First-principles data

Task: estimate the r²SCAN result for O8 P1 V1 Y2 (space group #119).
Answer: maximum longitudinal piezoelectric stress coefficient 0.17 C/m2, maximum d_33 over all directions 1.7 pC/N, max. shear d coefficient 4.7 pC/N, magnitude of d_h 0.0 pC/N, effective g_33 along the optimum direction 18.7 mV m/N and maximum k_t² 0.1 %

Q: What does r²SCAN give for Na1 P1 (space group #19)?
A: The maximum longitudinal piezoelectric stress coefficient is 0.05 C/m2, the magnitude of d_h is 0.0 pC/N, the maximum k_t² is 0.1 %, the highest electromechanical coupling k² in the thickness-shear mode is 2.2 %, the maximum e_31,f is 0.37 C/m2 and the energy harvesting figure of merit in the optimum orientation is 1.1 GPa.

Q: What does r²SCAN give for Nowotny–Juza LiZnN?
A: The maximum longitudinal piezoelectric stress coefficient is 0.36 C/m2, the maximum d_33 over all directions is 2.3 pC/N, the max. shear d coefficient is 4.0 pC/N, the magnitude of d_h is 0.0 pC/N, the effective g_33 along the optimum direction is 17.7 mV m/N and the maximum k_t² is 0.4 %.

Task: estimate the r²SCAN result for Sr2TaN3 (space group Cmc21).
Answer: maximum longitudinal piezoelectric stress coefficient 1.06 C/m2, maximum d_33 over all directions 21.7 pC/N, max. shear d coefficient 25.2 pC/N, magnitude of d_h 4.5 pC/N, effective g_33 along the optimum direction 149 mV m/N and maximum k_t² 8.6 %

Task: estimate the r²SCAN result for B4 Li2 O7 (space group #110).
Answer: maximum longitudinal piezoelectric stress coefficient 0.80 C/m2, maximum d_33 over all directions 20.4 pC/N, max. shear d coefficient 16.2 pC/N, magnitude of d_h 16.3 pC/N, effective g_33 along the optimum direction 300 mV m/N and maximum k_t² 21.6 %

Q: What does r2SCAN+rVV10 and r2SCAN give for Bi2 Ca2 Mg1 (space group #36)?
A: The maximum longitudinal piezoelectric stress coefficient is 0.97 C/m2, the maximum d_33 over all directions is 52.3 pC/N, the max. shear d coefficient is 60.2 pC/N, the magnitude of d_h is 23.9 pC/N, the effective g_33 along the optimum direction is 198 mV m/N and the maximum k_t² is 13.5 %.

Task: estimate the r2SCAN+rVV10 and r2SCAN result for CuInSiTe4 (space group I-4).
Answer: maximum longitudinal piezoelectric stress coefficient 0.15 C/m2, maximum d_33 over all directions 3.4 pC/N, max. shear d coefficient 10.9 pC/N, magnitude of d_h 0.0 pC/N, effective g_33 along the optimum direction 32.3 mV m/N and maximum k_t² 0.3 %

Task: estimate the r²SCAN result for Ag3 Au1 S2 (space group #155).
Answer: maximum longitudinal piezoelectric stress coefficient 0.10 C/m2, magnitude of d_h 0.0 pC/N, maximum k_t² 0.1 %, maximum e_31,f 0.22 C/m2 and energy harvesting figure of merit in the optimum orientation 0.4 GPa

Task: estimate the r²SCAN result for Cu6 S8 Ta1 V1 (space group #115).
Answer: maximum longitudinal piezoelectric stress coefficient 0.12 C/m2, maximum d_33 over all directions 2.8 pC/N, max. shear d coefficient 4.9 pC/N, magnitude of d_h 0.0 pC/N, effective g_33 along the optimum direction 47.6 mV m/N and maximum k_t² 0.3 %

Q: What does r2SCAN+rVV10 and r2SCAN give for ordered In0.875Al0.125As (space group #216)?
A: The maximum longitudinal piezoelectric stress coefficient is 0.08 C/m2, the maximum d_33 over all directions is 0.9 pC/N, the max. shear d coefficient is 1.6 pC/N, the magnitude of d_h is 0.0 pC/N, the effective g_33 along the optimum direction is 7.2 mV m/N and the maximum k_t² is 0.0 %.

Task: estimate the r²SCAN result for Ba1 O2 Zn1 (space group #152).
Answer: maximum longitudinal piezoelectric stress coefficient 0.73 C/m2, maximum d_33 over all directions 11.4 pC/N, max. shear d coefficient 22.9 pC/N, magnitude of d_h 0.0 pC/N, effective g_33 along the optimum direction 85.1 mV m/N and maximum k_t² 3.2 %

Task: estimate the r²SCAN result for Hf1 La2 O6 Sr1 (space group #146).
Answer: maximum longitudinal piezoelectric stress coefficient 1.30 C/m2, maximum d_33 over all directions 11.7 pC/N, max. shear d coefficient 10.4 pC/N, magnitude of d_h 10.4 pC/N, effective g_33 along the optimum direction 61.8 mV m/N and maximum k_t² 7.6 %